Calculated properties

gaseous AlH3(OMe2), name: (dimethyl ether)trihydridoaluminium by binary-encounter-Bethe (BEB) theory on G0W0 levels//ωB97X-D3(BJ) (remark: not checked against measurements) -> total EI cross section (100 eV) 11.5 Å², total EI cross section (200 eV) 8.97 Å², total EI cross section (500 eV) 5.20 Å², total EI cross section (1000 eV) 3.14 Å²
gaseous TaCl5(AsH3), name: (arsine)pentachlorotantalum by binary-encounter-Bethe (BEB) theory on G0W0 levels//ωB97X-D3(BJ) (remark: not checked against measurements) -> total EI cross section (100 eV) 25.7 Å², total EI cross section (200 eV) 19.6 Å², total EI cross section (500 eV) 11.1 Å², total EI cross section (1000 eV) 6.65 Å²
gaseous OEt, name: ethoxyl radical by binary-encounter-Bethe (BEB) theory on G0W0 levels//ωB97X-D3(BJ) (remark: not checked against measurements; a structure keeps a stray imaginary mode) -> total EI cross section (100 eV) 7.18 Å², total EI cross section (200 eV) 5.89 Å², total EI cross section (500 eV) 3.54 Å², total EI cross section (1000 eV) 2.17 Å²
gaseous BH2(NHMe), name: (methylamino)borane by binary-encounter-Bethe (BEB) theory on G0W0 levels//ωB97X-D3(BJ) (remark: not checked against measurements) -> total EI cross section (100 eV) 7.87 Å², total EI cross section (200 eV) 6.21 Å², total EI cross section (500 eV) 3.63 Å², total EI cross section (1000 eV) 2.19 Å²
gaseous CH3C≡CH, name: propyne by binary-encounter-Bethe (BEB) theory on G0W0 levels//ωB97X-D3(BJ) (remark: not checked against measurements) -> total EI cross section (100 eV) 7.16 Å², total EI cross section (200 eV) 5.63 Å², total EI cross section (500 eV) 3.28 Å², total EI cross section (1000 eV) 1.98 Å²
gaseous MgCl(OMe), name: chloro(methoxo)magnesium by binary-encounter-Bethe (BEB) theory on G0W0 levels//ωB97X-D3(BJ) (remark: not checked against measurements) -> total EI cross section (100 eV) 10.7 Å², total EI cross section (200 eV) 8.34 Å², total EI cross section (500 eV) 4.84 Å², total EI cross section (1000 eV) 2.92 Å²